Calculated properties

When MgZn2S2Se in P3m1, #156 is calculated with DFT-PBEsol, the lattice parameter a is 3.920 Å, the c is 9.643 Å, the mass per unit volume is 3.859 g/cm³, the average nearest-neighbor distance is 2.355 Å and the shortest interatomic distance d_min is 2.316 Å.

When Ga3P2Sb in P3m1 is calculated with DFT-PBE, the lattice parameter a is 4.047 Å and the c is 20.08 Å.